Formula	Space group	Theory	E_mix (ref. CuHg₂GaSe₄ and CuCd₂GaSe₄, both I4̄2m) [meV atom⁻¹]
CuCdHgGaSe4	C2	r2SCAN meta-GGA	0.788
Cu₂Cd₃HgGa₂Se₈	C2, monoclinic	DFT (PBEsol)	0.519